Calculated properties

## La$_2$GaCoO$_6$ [R-3], using the La$_2$InGaO$_6$ cell parameters
PBEsol results
lowest ω$_{opt}$(Γ) (< 0 if imaginary): -49.56 cm^-1